DFT results

formula	case	functional	remark	result
ZnS(110) (B3 structure) with a partially dissociated H2S layer (1:1 with surface Zn, one-third present as SH + H)	band of the wag of SH2 bonded to Zn (mixed with the rock of SH2 bonded to Zn; the higher in wavenumber of 2 such; one mode per cell) at the reacting site before the step S-H* + SiMe3(NMe2) → S-SiMe3* + HNMe2, 1.2 nm² cell	r2SCAN+rVV10	-	participation of the named motion in the band 63 %
a Si dangling bond (backed by three Si) near the interface of HfO2 on Si(001)	0.7 Å into the Si from interface 2, the lower (001) face of Si against HfO2, total charge 0, reaction: Si-H → bare Si + H on a nearby anion	HSE06	one path at one site in one model; this method missed its lab check	Ea,fwd 1.25 eV
Zn_Hf near the a-HfO2/a-In3GaZn2O8 interface	1.7 Å into the amorphous HfO2 from interface 2, at a site bonded to 6 O, Fermi level at the VBM of amorphous In3GaZn2O8, against hcp Zn and hcp Hf	HSE06	one site in one model; a hybrid's energy for a metal is a doubtful reference; not checked against measurements	E_form(q = +1) 8.09 eV; E_form(q = 0) 8.95 eV; E_form(q = -1) 10.95 eV
reaction TiCpCl3(g) + 3 SiH3Cl(g) → TiSi2(s) + CpH(g) + SiCl2(g) + 2 H2(g) + 4 HCl(g)	-	rev-vdW-DF2	this method missed its lab check, putting depositions too far uphill	reaction energy (electronic) 4.85 eV; reaction free energy at 200 °C with each gas at 1 bar 2.35 eV; reaction free energy at 300 °C with each gas at 1 bar 1.87 eV; reaction free energy at 400 °C with each gas at 1 bar 1.38 eV